Computed values

## the reaction Mo(CO)6(g) + 6 N2O(g) → Mo(s) + 6 CO2(g) + 6 N2(g)
RPBE//rev-vdW-DF2 results
remark: this method missed its lab check, putting depositions too far uphill
electronic energy of reaction: -16.18 eV
Gibbs free energy of reaction at 200 °C and 1 bar partial pressure of each gas: -19.43 eV
Gibbs free energy of reaction at 300 °C and 1 bar partial pressure of each gas: -20.06 eV
Gibbs free energy of reaction at 400 °C and 1 bar partial pressure of each gas: -20.70 eV

## reaction IrCl(CO)3(g) + 1/2 Zn(C2H5)2(g) → Ir(s) + 1/2 ZnCl2(g) + 1/2 C2H4(g) + 1/2 C2H6(g) + 3 CO(g)
RPBE//rev-vdW-DF2 results
remark: this method missed its lab check, putting depositions too far uphill
electronic energy of reaction: 1.25 eV
Gibbs free energy of reaction at 200 °C and 1 bar partial pressure of each gas: -0.83 eV
Gibbs free energy of reaction at 300 °C and 1 bar partial pressure of each gas: -1.22 eV
Gibbs free energy of reaction at 400 °C and 1 bar partial pressure of each gas: -1.61 eV

## reaction Ru(tmm)(CO)3(g) + 11/2 O2(g) → Ru(s) + 4 CO2(g) + 3 CO(g) + 3 H2O(g), tmm: trimethylenemethane
RPBE//rev-vdW-DF2 results
remark: this method missed its lab check, putting depositions too far uphill
electronic energy of reaction: -20.54 eV
Gibbs free energy of reaction at 200 °C and 1 bar partial pressure of each gas: -22.83 eV
Gibbs free energy of reaction at 300 °C and 1 bar partial pressure of each gas: -23.31 eV
Gibbs free energy of reaction at 400 °C and 1 bar partial pressure of each gas: -23.78 eV

## reaction RhH(PF3)4(g) → Rh(s) + 4 PF3(g) + 1/2 H2(g)
r2SCAN+rVV10//rev-vdW-DF2 results
remark: this method missed its lab check, putting depositions too far uphill
electronic energy of reaction: 2.78 eV
Gibbs free energy of reaction at 200 °C and 1 bar partial pressure of each gas: -0.04 eV
Gibbs free energy of reaction at 300 °C and 1 bar partial pressure of each gas: -0.57 eV
Gibbs free energy of reaction at 400 °C and 1 bar partial pressure of each gas: -1.08 eV

## reaction Ta((CH3)3CN)(N(CH3)2)3(g) + 2 SiH3N(CH3)2(g) → TaSi2(s) + CH3C(CH2)CH3(g) + 4 CH3NCH2(g) + 2 HCN(g) + 15/2 H2(g)
rev-vdW-DF2 results
remark: this method missed its lab check, putting depositions too far uphill
electronic energy of reaction: 9.35 eV
Gibbs free energy of reaction at 200 °C and 1 bar partial pressure of each gas: 0.35 eV
Gibbs free energy of reaction at 300 °C and 1 bar partial pressure of each gas: -1.20 eV
Gibbs free energy of reaction at 400 °C and 1 bar partial pressure of each gas: -2.76 eV

## reaction 5 Al(CH3CH(CH2)CH3)3(g) + 2 Co(CO)3(NO)(g) → Co2Al5(s) + 15 CH3C(CH2)CH3(g) + 6 CO(g) + 15/2 H2(g) + 2 NO(g)
optB88-vdW//rev-vdW-DF2 results
remark: this method missed its lab check, putting depositions too far uphill
electronic energy of reaction: 15.33 eV
Gibbs free energy of reaction at 200 °C and 1 bar partial pressure of each gas: -3.34 eV
Gibbs free energy of reaction at 300 °C and 1 bar partial pressure of each gas: -6.69 eV
Gibbs free energy of reaction at 400 °C and 1 bar partial pressure of each gas: -10.04 eV

## reaction 2 Ru(dmbd)(CO)3(g) + Si3H8(g) → Ru2Si3(s) + 6 C2H2(g) + 6 CO(g) + 8 H2(g), dmbd: 2,3-dimethylbutadiene
rev-vdW-DF2 results
remark: this method missed its lab check, putting depositions too far uphill
electronic energy of reaction: 17.36 eV
Gibbs free energy of reaction at 200 °C and 1 bar partial pressure of each gas: 4.46 eV
Gibbs free energy of reaction at 300 °C and 1 bar partial pressure of each gas: 2.16 eV
Gibbs free energy of reaction at 400 °C and 1 bar partial pressure of each gas: -0.15 eV

## reaction MoO2Cl2(g) + 5/3 Si3H8(g) → MoSi2(s) + SiCl2(g) + 2 SiO(g) + 20/3 H2(g)
RPBE//rev-vdW-DF2 results
remark: this method missed its lab check, putting depositions too far uphill
electronic energy of reaction: 1.64 eV
Gibbs free energy of reaction at 200 °C and 1 bar partial pressure of each gas: -2.45 eV
Gibbs free energy of reaction at 300 °C and 1 bar partial pressure of each gas: -3.21 eV
Gibbs free energy of reaction at 400 °C and 1 bar partial pressure of each gas: -3.99 eV

## net ALD reaction Ni(PF$_{3}$)$_{4}$(g) + 2 SiH$_{3}$CH$_{3}$(g) → NiSi$_{2}$(s) + 2 CH$_{4}$(g) + 2 H$_{2}$(g) + 4 PF$_{3}$(g)
RPBE//rev-vdW-DF2 results
remark: this method missed its lab check, putting depositions too far uphill
electronic energy of reaction: -0.15 eV
Gibbs free energy of reaction at 200 °C and 1 bar partial pressure of each gas: -3.51 eV
Gibbs free energy of reaction at 300 °C and 1 bar partial pressure of each gas: -4.15 eV
Gibbs free energy of reaction at 400 °C and 1 bar partial pressure of each gas: -4.79 eV

## reaction Rh(C2H4)2Cp(g) + Al(N(CH3)2)3(g) → RhAl(s) + CpH(g) + 2 CH3NCH2(g) + 2 C2H4(g) + HCN(g) + H2(g) + CH4(g)
r2SCAN+rVV10//rev-vdW-DF2 results
remark: this method missed its lab check, putting depositions too far uphill
electronic energy of reaction: 3.01 eV
Gibbs free energy of reaction at 200 °C and 1 bar partial pressure of each gas: -1.97 eV
Gibbs free energy of reaction at 300 °C and 1 bar partial pressure of each gas: -2.87 eV
Gibbs free energy of reaction at 400 °C and 1 bar partial pressure of each gas: -3.77 eV

## reaction Ru(acac)3(g) + 6 Al(C2H5)3(g) → RuAl6(s) + 3 CH3CHCHC(CH3)O(g) + 27/2 C2H4(g) + 9/2 C2H6(g) + 3 H2O(g), acac: acetylacetonate
RPBE//rev-vdW-DF2 results
remark: this method missed its lab check, putting depositions too far uphill
electronic energy of reaction: 2.39 eV
Gibbs free energy of reaction at 200 °C and 1 bar partial pressure of each gas: -9.60 eV
Gibbs free energy of reaction at 300 °C and 1 bar partial pressure of each gas: -11.91 eV
Gibbs free energy of reaction at 400 °C and 1 bar partial pressure of each gas: -14.18 eV